Calculated properties

β-Si<sub>3</sub>N<sub>4</sub> (0001) with surface densities of 6.0 nm⁻² for NH<sub>2</sub> and 6.0 nm⁻² for NH, surface N atom (bonded to 2 H and 2 Si; donating 2 H bonds to N; 1.4 Å below the adsorbate-free surface's top heavy atom) beside the adsorbed product of the step N-H* + MoF6 → N-MoF5* + HF, surface coverage 0.67 nm⁻² by PBEsol ΔSCF on r2SCAN+rVV10 geometries (remark: its lab check passed, but had no case like this; the product may have lower forms) -> N 1s XPS binding energy referred to the vacuum level of the surface before adsorption and calibrated to a single measured peak 402.91 eV, XPS chemical shift of N 1s from the substrate component 2.36 eV
α-cristobalite SiO2(101) with 4.9 single silanols per nm², N atom (in C16H42N4Zr; bonded to 2 C and Zr; one of 2 alike) of reacted Zr(NEt2)4 (turned into C16H42N4Zr (with H2 from the slab, on O)), coverage 0.61 per nm² by HSE06 ΔSCF on r2SCAN+rVV10 geometries (remark: its lab check passed, but had no case like this; other products may be lower) -> N 1s XPS binding energy referred to the vacuum level of the surface before adsorption and calibrated to a single measured peak 403.43 eV